First-principles data

Calculations on Zr2SnSSe5 (space group P3m1, No. 156) with HSE06+D3(BJ) yield an average volume per atom of 23.7 Å3/atom.

Calculations on CdB2SiO6 (space group R-3, No. 148) with HSE06+BSE yield an electron–hole binding energy of the lowest direct excitonic state of 0.530 eV, an excitation energy of the lowest-lying bright excitonic state of 5.912 eV and a RI at 589 nm (incl. excitons) of 1.851.

Calculations on SrRu2GeAs (space group I4mm, No. 107) (biaxial ε_∥ = +2%, (001) plane) with r2SCAN meta-GGA yield a unit-cell parameter a of 4.338 angstrom, a lattice parameter c of 10.43 angstrom, a mass density of 7.401 g/cm3, a mean nearest-neighbor separation of 2.628 angstrom, a minimum first-shell coordination distance d_min of As of 2.438 angstrom and a maximum first-shell bond length around arsenic of 2.438 angstrom.

Calculations on rhombohedral LaNiO3 with HSE06 hybrid DFT yield a density of states within about 0.4 eV of the Fermi energy of 0.091 states/eV per atom, a spin polarization ratio near the Fermi energy of 100 % and a largest single-site spin moment (m_max) of 1.211 μ_B.